Simulation summary

With r2SCAN + one-dimensional multiphonon theory with HSE06 coupling, we obtain for Ir on Ti's site in rutile TiO2 (P42/mnm) (net spin 1 μB at charge 0 and 0 μB at charge -1) (remark: depends on the cell's size; the host also self-traps holes; other routes probably dominate; such values missed their lab check badly, and real capture can be far faster) a direct multiphonon capture cross-section at 300 K (hole capture at charge -1) of 1.2e-17 cm².
With binary-encounter-Bethe (BEB) theory on Hartree-Fock orbitals with an ωB97M-V threshold, we obtain for gaseous WCl5(OEt) (name: pentachloro(ethoxo)tungsten) (remark: not checked against measurements) a total electron-impact ionization cross section at 12 eV of 0.341 Å² and a total electron-impact ionization cross section at 15 eV of 2.46 Å².
Calculations on *Ni(C2H5)Cl → *Ni(C2H4)Cl + *H on Ni2Al3(10-11) (Al-terminated) with harmonic transition-state theory on RPBE//rev-vdW-DF2 (remark: a bond is so stretched that an adsorbate may be little more than its pieces; the barrier may be too low, as DFT didn't follow the whole path) yield a log10 of the backward rate constant in s⁻¹ (300 °C, per site at unit coverages) of 8.3.
With HSE06 on r2SCAN geometries, we obtain for an In atom (bonded to 5 O; 3.46 Å from the defect) at interstitial H (charge -1; as H on metal; nearest metals Zn at 1.6 Å, In at 2.0 Å, Zn at 2.4 Å, Zn at 2.6 Å and Zn at 3.2 Å) in amorphous indium gallium zinc oxide with an atomic ratio of In:Ga:Zn = 5:1:6 (remark: such values missed their lab check, which had only other elements; a learned potential made the glass; usually not the lowest form at this charge; includes a lasting rearrangement of the glass; the sign means little, as η is near 1) a quadrupole coupling C_Q of ¹¹⁵In of -158 MHz.
With r2SCAN+rVV10, we obtain for the etch step (*Ge)2GeF2 + Cl2(g) → (*Ge)GeClF2 + *GeCl (Cl2 breaking the Ge-Ge back bond; once the site has reacted with 1 F2) on F-terminated Ge(111) with one F per top-layer Ge atom (cell area 1.25 nm²) (remark: this method missed its lab check on barriers; a lower path may exist; an adsorbed atom starts beneath the surface; other bonds change too) a reverse barrier of 2.10 eV.
Calculations on a near-interface Hf-O bond (regular, non-defective) in the HfO2/Ge(001) stack (1.8 Å into the amorphous HfO2 from interface 1, the upper (001) face of Ge against HfO2, total charge 0, reaction: among the atoms of Hf-O + H2O, a step that breaks Ge-Ge, O-Hf, O-Hf, Hf-O and O-H and forms Ge-O, Hf-O, Hf-O and O-H) with r2SCAN+rVV10 (remark: one path at one site in one model; a more direct path may be much lower; an end point may not be fully relaxed; r2SCAN's zero-point terms may not suit the hybrids; not checked against measurements) yield an energy of the transition state relative to the neutral site alone and H2O in the gas of 0.63 eV.
Calculations on an In atom (bonded to 5 O; to 6 O without the defect; 2.17 Å from the defect) at an O vacancy holding one H (charge -1; as H on metal; the missing O was bonded to 1 In and 3 Zn; nearest metals Zn at 1.5 Å, Zn at 1.9 Å, In at 2.2 Å, Zn at 2.7 Å and Zn at 2.9 Å) in amorphous indium-zinc oxide (1:3 In:Zn) with r2SCAN (remark: not checked against measurements; a learned potential made the glass; it may ionize in a larger cell; metals trap two of the electrons, and in HSE06 such forms are almost never as stable as charge +1; without the cell's charged background, about 0.2 eV higher per unit of positive charge; with the core hole its sign may differ) yield an initial-state In 1s binding-energy shift (relative to its element's mean in the defect-free film) of -0.01 eV and an initial-state In 1s binding-energy shift (relative to the same atom without the defect) of 0.36 eV.
With rev-vdW-DF2, we obtain for the dissociation of adsorbed Ta(HF)(NH) to adsorbed Ta(NH) and HF on N-terminated ε-TaN(10-11) (remark: this method missed its lab check; freeing the products takes more than this barrier; a reactant or product has no intact minimum; further bonds break past the saddle) an activation barrier from the adsorbed reactant of 0.10 eV.